First-principles data

r²SCAN+rVV10 gives a substitutional phosphorus impurity at the germanium site (PGe) in Ge4SSe3 (P-1) (ordered alloy, host site 2i (neighbors: 1 × S, 2 × Se, ⟨d⟩ = 2.53 Å)) a QTAIM charge of the P atom with the defect in the +1 charge state of 0.56 e and a QTAIM charge of the P atom with the defect in the -1 charge state of 0.04 e.